| Crystal | Space group | Case | Method | Remark | Result |
|---|---|---|---|---|---|
| [Zr(C<sub>7</sub>H<sub>4</sub>O<sub>3</sub>)(H<sub>2</sub>O)<sub>6</sub>]2+ in water | - | square antiprismatic, singlet, ligand bound by 1 carboxyl O and 1 phenolic O; ligand, in any protonation state: salicylate | B3LYP-D4/C-PCM with no outer waters | - | O–H bond length for the most positively charged H 0.972 Å; vibrational zero-point energy 649.0 kJ/mol; co-ordination number of the zirconium centre 8 |
| HfSiO<sub>4</sub> | I4<sub>1</sub>/amd | Fe replacing Si, atoms exchanged with reservoirs of the pure elements | rev-vdW-DF2 with HSE06 band edges | not checked against measurements | ΔH<sub>f</sub> (E<sub>F</sub> = E<sub>VBM</sub> + E<sub>g</sub>/2) 5.60 eV; ground-state defect charge for E<sub>F</sub> − E<sub>V</sub> = E<sub>g</sub>/2 -1 e |
| Ni<sub>3</sub>Al | Pm-3m | one He atom captured by the Al monovacancy | PBEsol on rescaled r2SCAN geometries | not checked against measurements; run without spin, though r2SCAN would give the crystal moments | log₁₀ c<sub>v</sub> for 50% He trapping at 100 °C (c<sub>v</sub> in vacancies per host atom) -34.5; log₁₀ c<sub>v</sub> for 50% He trapping at 400 °C (c<sub>v</sub> in vacancies per host atom) -19.1; log₁₀ c<sub>v</sub> for 50% He trapping at 800 °C (c<sub>v</sub> in vacancies per host atom) -12.0 |
| OH-terminated m-ZrO<sub>2</sub>(-111) (4.5 bridging OH nm⁻²) | - | surface Zr atom (bonded to 6 O, and to O of the adsorbate; 1.8 Å below the adsorbate-free surface's top heavy atom) beside the adsorbed product of the step O-Zr(C5H5)(NMe2)2* + O3 → O-Zr(C5H5)(NMe2)(NMeCH2-OOOH)* (earlier: ZrCp(NMe2)3 binds at O-H and loses NMe2 as HNMe2), 0.75 nm⁻² coverage | r2SCAN ΔSCF on r2SCAN+rVV10 geometries | its lab check passed, but had no case like this; its calibration, in a metal, may not carry over; the product may have lower forms; less sure for a transition metal in a compound | Zr 3d5/2 binding energy (referenced to the vacuum level of the adsorbate-free surface, calibrated to one measured line) 186.33 eV |
| amorphous multicomponent oxide with In, Ga and Zn cations in a mole ratio of 5:1:6 | - | O atom (neighbours Zn at 1.87 Å (which has 4 O), In at 2.04 Å (5 O), In at 2.16 Å (6 O); 2.88 Å from the defect) at an O vacancy holding one H (charge -1; as H on metal; the missing O was bonded to 3 In and 1 Ga; nearest metals In at 2.2 Å, In at 2.6 Å, Ga at 2.7 Å, In at 2.8 Å and In at 3.3 Å) | HSE06 ΔSCF on r2SCAN geometries | not checked against measurements; a learned potential made the glass; it may ionize in a larger cell; metals trap two of the electrons, and in HSE06 such forms are almost never as stable as charge +1; without the cell's charged background, about 0.2 eV higher per unit of positive charge | O 1s core-level shift (CLS) from the mean O binding energy in the pristine film -1.14 eV |
| Pca21-phase HfO<sub>2</sub> with magnesium on 3.12% of its cation sites, 1.56% of its O sites vacant to compensate and a further 1.56% vacant without compensation | - | stress-free, one Hf<sub>31</sub>MgO<sub>62</sub> SQS, monodomain, 1 = long axis, 3 = polarization direction with fluorite as the nonpolar reference | PBEsol | not checked against measurements | piezoelectric strain coefficient d<sub>33</sub> -2.2 pm/V; piezoelectric strain coefficient d<sub>31</sub> -2.1 pm/V; piezoelectric strain coefficient d<sub>32</sub> -1.9 pm/V; piezoelectric strain coefficient d<sub>15</sub> -2.4 pm/V; piezoelectric strain coefficient d<sub>24</sub> 8.3 pm/V; effective piezoelectric coefficient d33,f of a clamped film along c -3.44 pm/V |
| amorphous Hf2Si2O5N2 | - | one triplet O2 molecule, at one cell's bottleneck, in a ring of 2 Hf, 4 Si, 2 N and 4 O atoms, centred 1.84 Å from the nearest atom of the undisturbed glass, closest contact O to O 2.32 Å, at the transition state | r2SCAN+rVV10 | a learned potential made the glass; the search can miss sites where the gas takes an electron or reacts; for the intact gas, which may also react with the glass | total Bader charge of the molecule -0.19 e; proportion of the isolated molecule's spin that remains localised on it 0.91; guest molecule bond length 1.237 Å; max. glass-atom displacement 0.61 Å; strain energy stored in the glass 1.11 eV |
| Pca21-phase ZrO<sub>2</sub> doped with 3.12% Y and 3.12% Gd (cation-site basis) and containing 1.56% compensating O vacancies (O-site basis) | - | stress-free, Zr<sub>30</sub>YGdO<sub>63</sub> SQS supercell, one configuration | r2SCAN+rVV10 | - | volume per cation 34.29 Å3; average anion off-centering along the polar direction, relative to the fluorite sites 0.270 Å |
| cubic BN | - | Co replacing B, charge -1, spin 3/2, about Td symmetry, nucleus: B with 4 N at 1.56 to 1.57 Å, 3.61 Å from the atom with the most spin, mean of 6 alike | r2SCAN on HSE06 geometries | in a test radical the isotropic part was over 25% off the all-electron value | isotropic component of the boron-11 hyperfine interaction -0.14 MHz; ¹¹B anisotropic hyperfine constant b (A∥ = a + 2b) 0.51 MHz |
| amorphous multicomponent oxide with In, Ga and Zn cations in a mole ratio of 10:1:1 | - | O atom (bonded to 4 In; 2.90 Å from the defect) at two interstitial H from a split H2 (charge 0; as one H on metal and a hydroxyl; the metals nearest to either H are In at 1.9 Å, In at 2.0 Å, In at 2.5 Å, In at 2.6 Å and In at 2.7 Å) | HSE06 on r2SCAN geometries | such values missed their lab check; a learned potential made the glass | oxygen-17 quadrupolar coupling C_Q 3.84 MHz |
| AlN(10-10), with one F on each top Al and one H on each top N | - | Cl atom (bonded to Al of the surface; accepting an H bond from N) of reacted SiH2Cl2 (split into ClFH2Si (with F from the slab, with no bond to the surface) and Cl (on Al)), 1.08 nm⁻² coverage | HSE06 ΔSCF on r2SCAN+rVV10 geometries | not checked against measurements; other products may be lower | Cl 2p3/2 XPS chemical shift referenced to the Cl atom bonded to Si in the free SiH<sub>2</sub>Cl<sub>2</sub> molecule -1.19 eV |
| SiO<sub>2</sub> on polar 4H-SiC surfaces | - | C atom (bonded to 2 H at 1.08 to 1.09 Å and 2 Si at 1.95 to 1.98 Å; bonded to the added H; 0.7 Å into the amorphous SiO2 from the interface at the Si face (0001) of 4H-SiC) at interstitial H (charge 0; spin moment 1 μB; 1.2 Å into the amorphous SiO2 from the interface at the Si face (0001) of 4H-SiC) in a stack | PBEsol ΔSCF on HSE06 geometries | atoms' shifts narrowly missed their lab check; one small model of the interface; the mean of any spin-split line | defect-induced shift in the C 1s binding energy of the same atom -0.19 eV |
| GB diffusion of In in the Σ5 (210)[001] symmetric tilt GB of fcc Rh | - | - | PBEsol | the same calculation in r2SCAN missed its lab check | segregation energy relative to the most stable site in bulk Rh (negative = favourable) -0.84 eV |
| an O vacancy with added F near the interface of orthorhombic Hf0.5Zr0.5O2(100) on amorphous SiO2 | - | 1.8 Å into the orthorhombic Hf0.5Zr0.5O2 from interface 2 | HSE06 | one site in one model; not checked against measurements | binding energy (positive if bound) relative to interstitial F 3.5 Å into the orthorhombic Hf0.5Zr0.5O2 (Fermi level at the VBM of orthorhombic Hf0.5Zr0.5O2) 3.45 eV; binding energy (positive if bound) relative to interstitial F 3.5 Å into the orthorhombic Hf0.5Zr0.5O2 (Fermi level at mid-gap of orthorhombic Hf0.5Zr0.5O2) 3.45 eV; binding energy (positive if bound) relative to interstitial F 3.5 Å into the orthorhombic Hf0.5Zr0.5O2 (Fermi level at the CBM of orthorhombic Hf0.5Zr0.5O2) -1.07 eV |
| hydroxylated w-ZnO(0001) with a bridging OH coverage of 5.6 nm⁻² | - | surface O atom (bonded to Zn, and to Si of the adsorbate; accepting an H bond from O; 0.7 Å above the adsorbate-free surface's top heavy atom) beside reacted Si2Cl6 (split into Cl5Si2 (on O) and Cl (on Zn)), 0.92 nm⁻² coverage | r2SCAN+rVV10 | the slab has an unscreened polarization field; other products may be lower | interatomic distance between bonded O and Zn atoms 1.98 Å; substrate–adsorbate bond distance d(O–Si) 1.57 Å; H···acceptor distance of the hydrogen bond accepted from O 1.77 Å |
| zinc-blende GaP | F-43m | vacancy of Ga next to interstitial H, charge -1, spin 1/2, about Cs symmetry, nucleus: Ga with 4 P at 2.35 to 2.38 Å, 2.35 Å from the atom with the most spin, mean of 2 alike | PBEsol on HSE06 geometries | - | integrated spin magnetization in the atom's Voronoi volume 0.013 electrons |